Calculated properties

We ran r2SCAN on Cs1 Cu6 O8 (space group Cmmm) and found that its bulk modulus B0 is 63 GPa.
We ran r2SCAN on Au4 Pt10 W1 (space group C2/m) and found that its density ρ is 20.43 g/cc, its ΔE vs. competing phases is 61 meV atom⁻¹, its atomisation energy per atom is 5.29 eV per atom and its density of states at the Fermi level is 0.73 per eV per atom.
When C4 N1 Zr5(10-110) surface (space group R-3m) is calculated with r2SCAN, the r2SCAN molecular adsorption energy of NH3 is -0.89 eV.
When GeTe2 (space group I-42d) is calculated with r2SCAN+rVV10, the bulk modulus B0 is 16 GPa.
We ran r2SCAN on Ir1 Ru3 (space group R-3m) and found that its density ρ is 15.04 g/cc, its atomisation energy per atom is 6.52 eV per atom and its density of states at the Fermi level is 0.79 per eV per atom.
When Hg1 S2 Se6 (space group P1) (ISPIN = 1) is calculated with r2SCAN+rVV10, the formation energy is 0.1 eV per atom.
We ran r2SCAN on La1 Nb1 O6 Ti1 (space group P212121) and found that its formation energy is -3.4 eV per atom.
When germanium dioxide (space group Pnma) is calculated with r2SCAN, the density ρ is 5.72 g/cc and the atomisation energy per atom is 4.90 eV per atom. As measured, GeO2 (amorphous) has a density of 3.647 g/cm³. As measured, GeO2 (phase not stated) has a cohesive energy of 340.9 kcal/mol (atomization energy per formula unit).
When Ag16Cu7Rh(PO4)8 (space group P1) is calculated with r2SCAN (remark: the magnetic order is undecided), the maximum atomic magnetic moment μ_max is 1.08 μ_B, the magnetization is 0.03 T and the magnetic energy difference ΔE = E_other − EFM (lowest-energy other order) is 0.0 meV per magnetic atom.
We ran r2SCAN+rVV10 on Ac1 La1 N2 (space group Pna21) and found that its calculated E_gap is 0.8 eV.
When N3 Ti2 Zr2 (space group R-3m) is calculated with r2SCAN, the density ρ is 6.17 g/cc, the ΔE vs. competing phases is 63 meV atom⁻¹, the atomisation energy per atom is 6.71 eV per atom and the density of states at the Fermi level is 0.40 per eV per atom.
We ran r2SCAN on In1 Ni1 O6 Rh2 (space group R3) and found that its net magnetization is 0.1 μB per atom.